First-principles data

With vdW-DF2, we obtain for a (1 1 0) slab of orthorhombic Ti3GeC [Cmcm, no. 63] (thickness t = 6.0 Å) a density of states within about 0.2 eV of the Fermi level of 0.989 states/eV per atom.
With HSE, we obtain for Sb on the Ge site in trigonal Ge2As2Te5 [P-3m1, no. 164] (on 1 of 8 sublattice sites) a calculated widest gap near the Fermi level of 0.466 eV and a calculated gap between filled and empty levels of 0.000 eV.
With HSE, we obtain for Si substituting for C in rock-salt TiC [Fm-3m] (1 in 27) a substitution energy of 3.49 eV.
Calculations on Bi on the Ge site (site 3 of 3) in monoclinic SnGe3SeTe3 [Cm, no. 8] (on 1 of 18 sublattice sites) with GGA-PBEsol (remark: doubtful) yield a substitution energy of 0.25 eV.
Calculations on As on the S site in monoclinic InGaSSe [C2/m, no. 12] (on 1 of 6 sublattice sites) with DFT-LDA (remark: doubtful: it includes the strain energy of another functional's geometry) yield a substitution energy of 1.91 eV.
Calculations on a (1 0 0) slab of tetragonal In-Sn-Bi compound InSnBi [I4mm, no. 107] (thickness t = 3.6 Å) with HSEsol yield a calculated band gap of 0.00 eV.
Calculations on a (1 0 0) slab of monoclinic Ti-Pd compound Ti3Pd7 [C2/m, no. 12] (thickness t = 13.7 Å) with r²SCAN+SOC (remark: doubtful: it includes the strain energy of another functional's geometry) yield a surface energy of 1.99 J/m².
With r²SCAN, we obtain for Co3CuSn6 [P3m1] a density of states within about 0.4 eV of the Fermi level of 0.547 states/eV per atom and an energy of mixing from Cu2Sn3 and Co2Sn3 in the P63/mmc structure of -19.86 meV/atom.
With vdW-DF-cx, we obtain for a neutral Al vacancy (site 5 of 8) in Al8PAs3Sb4 [Pm] (32-atom cell) a largest spin moment on one atom of 0.131 μB.
With GGA-PBEsol, we obtain for a (1 0 0) slab of tetragonal Cu2MnSiS4 [I-42m, no. 121] (thickness t = 5.3 Å) a largest spin moment on one atom of 3.847 μB.
Calculations on orthorhombic tantalum tungsten arsenide (TaWAs2) [Amm2, no. 38] with TPSS (remark: doubtful: it includes the strain energy of another functional's geometry) yield a formation energy of -0.14 eV per atom.
Calculations on a (1 0 0) slab of tetragonal Ir-Rh-Co compound IrRhCo2 [I-4m2, no. 119] (thickness t = 7.2 Å) with GGA-PBEsol yield a density of states within about 0.2 eV of the Fermi level of 1.555 states/eV per atom, a spin polarisation near the Fermi level of -23.03 % and a largest spin moment on one atom of 1.712 μB.
With HSE, we obtain for orthorhombic scandium aluminum indium nitride (Sc4AlInN6) [Cmmm, no. 65] (remark: doubtful: two programs disagree under PBEsol) a hole mass (harmonic mean over directions) of 0.470 m_e.
Calculations on a (1 0 0) slab of tetragonal Zn-In compound Zn2In3 [P4/mbm, no. 127] (thickness t = 7.2 Å) with DFT-LDA yield a calculated band gap of 0.00 eV.
With r²SCAN, we obtain for Te substituting for As (next to 4 Ga) in Ga4AlP3As2 [Cm] (1 in 6) a calculated widest gap near the Fermi level of 1.760 eV and a calculated gap between filled and empty levels of 0.000 eV.
With r²SCAN+D3(BJ), we obtain for Hf on the Y site in a sheet of Y2CI2 (on 1 of 14 sublattice sites) (remark: doubtful) a net spin moment of the cell of 0.333 μB and a largest spin moment on one atom of 0.012 μB.
Calculations on a neutral Sb-on-As antisite (next to 4 Al) in GaAl3As2Sb2 [R3m] (32-atom cell) with HSE yield a calculated widest gap near the Fermi level of 0.564 eV and a calculated gap between filled and empty levels of 0.564 eV.
With PET-OMat-S (machine-learned potential), we obtain for Zr6AlAs2 [P-62m] a volume of 20.4 Å³ per atom.
Calculations on a (100)-cut slab of cobalt digermanide (about 7 Å thick, with nickel in place of the outermost cobalt) with r²SCAN yield a density of states within about 0.2 eV of the Fermi level of 0.543 states/eV per atom.
With GGA-PBEsol, we obtain for monoclinic Cu2TeSe3 [Cc, no. 9] a calculated widest gap near the Fermi level of 0.270 eV and a calculated gap between filled and empty levels of 0.270 eV.
With PET-OMAD-S (machine-learned potential), we obtain for Hg on the Cu site in chalcopyrite copper indium selenide (on 1 of 8 sublattice sites) a substitution energy of 0.49 eV.
Calculations on a (10-10)-cut slab of Na3Sr3Sb2Bi (thickness t ≈ 14 Å (ordered-cell indices)) with r²SCAN yield an ionization energy of 2.89 eV.
With mBJ, we obtain for tetragonal SnGeSi4 [I-4m2, no. 119] a calculated widest gap near the Fermi level of 0.877 eV and a calculated gap between filled and empty levels of 0.877 eV.
Calculations on the (100) surface of Ag3BrI2 [Imm2] (11.3 Å film) with HSEsol (remark: doubtful: it includes the strain energy of another functional's geometry) yield a surface energy of 0.13 J/m².
With optB86b-vdW, we obtain for W on the Nb site in cubic Nb-In compound Nb3In [Pm-3n, no. 223] (on 1 of 24 sublattice sites) a density of states within about 0.4 eV of the Fermi level of 1.303 states/eV per atom.
With PET-OMat-S (machine-learned potential), we obtain for Ta2NbGaN [Cmc21] a transverse speed of sound in a polycrystal of 2.540 km/s and an elastic Debye temperature of 346.1 K.
Calculations on triclinic Cs-Hg compound CsHg [P-1, no. 2] with r²SCAN yield a lattice constant a of 7.288 Å, a lattice constant b of 7.593 Å, a lattice constant c of 7.685 Å, a density of 5.673 g/cm³, a mean distance to the nearest neighbour of 3.465 Å and a mean distance from Cs to its 13 nearest neighbours of 4.297 Å. Measurements on it find a density of 5.91 g/cm³ (KHg type, triclinic).
Calculations on monoclinic V-Ru-Rh compound VRuRh4 [P2/m, no. 10] with HSE yield a calculated band gap of 0.00 eV.
Calculations on BaTaSbO6 [P312] with MACE-MPA-0 (machine-learned potential) yield a shear modulus (Hill average) of 40.35 GPa, a Young's modulus (Hill average) of 104.3 GPa, a highest zone-centre vibration of the computed cell of 704.1 cm⁻¹, an energy of mixing from BaTa2O6 and BaSb2O6 in the P-31m structure of 28.75 meV/atom, a Poisson's ratio (Hill average) of 0.292 and a longitudinal speed of sound in a polycrystal of 4.788 km/s.
Calculations on Ge on the O site in cubic ceric oxide (12.5% Ge substitution) with HSE yield a calculated widest gap near the Fermi level of 2.349 eV and a calculated gap between filled and empty levels of 1.067 eV. In experiments on undoped CeO2 (Fm-3m), the band gap is 3.2 eV (bulk).
Calculations on Y6BS5 [C2/m] with GGA-PBEsol yield a density of states within about 0.4 eV of the Fermi level of 0.332 states/eV per atom, a shear modulus (Hill average) of 61.93 GPa, a Young's modulus (Hill average) of 153.0 GPa, a Poisson's ratio (Hill average) of 0.235, a longitudinal speed of sound in a polycrystal of 6.094 km/s and a transverse speed of sound in a polycrystal of 3.585 km/s.
Calculations on a neutral Pb vacancy (site 2 of 3) in triclinic magnesium lead sulfide (MgPb6S7) [P-1, no. 2] (pure-element reservoirs, 28-atom supercell) with GGA-PBEsol yield a formation energy of 2.24 eV.